{"formula": "alpha-Al2O3", "sg": "R-3c", "case": "Nb_Al, charge +1, spin 1/2, about C1 symmetry, nucleus: Al with 6 O at 1.85 to 1.98 Å, 3.59 Å from the atom with the most spin", "xc": "DD-PBE0 on HSE06 geometries", "remark": "the isotropic part lacks core polarization", "isotropic hyperfine parameter a for ²⁷Al [MHz]": 11.5, "axial part b of the aluminum-27 hyperfine interaction (A∥ = A_iso + 2b) [MHz]": 0.99}
{"formula": "AlN", "case": "Ca_Al–C_N center, charge +1, spin 1/2, about Cs symmetry, nucleus: Al with 3 N at 1.87 Å and 1 C at 1.97 Å, 3.3 Å from the atom with the most spin", "xc": "HSE06 hybrid DFT", "remark": "this charge is never the stable one; the isotropic part lacks core polarization", "isotropic hyperfine parameter a for ²⁷Al [MHz]": 5.89, "axial part b of the aluminum-27 hyperfine interaction (A∥ = A_iso + 2b) [MHz]": -1.30}